When ordered Ge0.25Si0.75 in P-4m2, No. 115 (-2.4% biaxial strain parallel to (001)) is calculated with PBEsol, the incompressibility is 99 GPa.